Calculated properties

Sc3SnO (Pm-3m, cubic) by PET-OMAD-S (machine-learned potential) → bulk modulus 101 GPa
KAuSe2O8 (P-1, triclinic) by DFT (PBEsol) → bulk modulus 11 GPa
LiCa2NSe (P4/mmm, tetragonal) by PET-MAD-S 1.6+D3(BJ) (machine-learned potential) → bulk modulus 64 GPa
LiNi2AsP (Cmcm, orthorhombic) by DFT (r2SCAN) → bulk modulus 107 GPa
Cs2SnH6 (P-3m1) by DFT (PBEsol) → bulk modulus 17 GPa
Cu4Si2Te5S (Cm) by PET-OMat-S (machine-learned potential) → bulk modulus 55 GPa
NaCu2VSe4 (P-42m) by PET-MAD-S 1.6 (machine-learned potential) → bulk modulus 24 GPa
TiPtCu (P-6m2) by hybrid DFT (HSE06) → bulk modulus 188 GPa
ZrWGeSi3 (P4mm, tetragonal) by PET-OMAD-S (machine-learned potential) → bulk modulus 157 GPa
ordered Zr0.75Hf0.25Al2 (P3m1, trigonal) by MACE-MPA-0 (machine-learned potential) → bulk modulus 140 GPa
CaMgBiH (P4/nmm, tetragonal) by DFT (PBEsol) → bulk modulus 40 GPa
ordered GaAs0.8Sb0.2 (I-4, tetragonal) by DFT (PBEsol) → bulk modulus 65 GPa
LaV2CoIr (Cmcm, orthorhombic) by DFT (PBEsol) → bulk modulus 146 GPa
Rb4HClBr2 (P2/m) by DFT (PBEsol) → bulk modulus 14 GPa
LiZnPO4 (I-4, tetragonal) by DFT (PBEsol) → bulk modulus 67 GPa
Sc3Br2ClI6 (Cm, monoclinic) by rVV10 → bulk modulus 10 GPa
HfZr5C3N3 (P3m1, trigonal) by DFT (PBEsol) → bulk modulus 243 GPa
ordered Rb0.6Na0.4I (Immm, orthorhombic) by DFT (PBEsol) → bulk modulus 13 GPa
Pd7Cd (Fm-3m, cubic) by PET-MAD-S 1.6 (machine-learned potential) → bulk modulus 159 GPa
Li2ZrCl6 (R-3, rhombohedral) by SevenNet-l3i5+D3(BJ) (machine-learned potential) → bulk modulus 14 GPa
HfZrN2O (I4mm, tetragonal) by DFT-LDA → bulk modulus 173 GPa
ordered W0.5Mo0.5Ru3 (P-6m2, hexagonal) by DFT (PBEsol) → bulk modulus 334 GPa
ReIn (P6/mmm, hexagonal) by hybrid DFT (HSE06) → bulk modulus 172 GPa
LuInTe2 (R3m, rhombohedral) by PET-OMAD-S (machine-learned potential) → bulk modulus 29 GPa
WTi2ZrC4 (R3m, rhombohedral) by MACE-MPA-0 (machine-learned potential) → bulk modulus 285 GPa
La2TaNb3Ru4 (C222, orthorhombic) by DFT (PBEsol) → bulk modulus 148 GPa
CaZnSi (P4/nmm) by DFT (PBEsol) → bulk modulus 61 GPa
HfRuTiSi2 (I-4m2) by hybrid DFT (HSE06) → bulk modulus 185 GPa
Ta3W6NbCo2 (Immm) by PET-OMat-S (machine-learned potential) → bulk modulus 227 GPa
RuPdGaAl (F-43m, cubic) by DFT (PBEsol) → bulk modulus 199 GPa
NaHgInBr6 (P312, trigonal) by DFT (PBEsol) → bulk modulus 18 GPa
CoCu (Amm2) by EAM (force field) → bulk modulus 141 GPa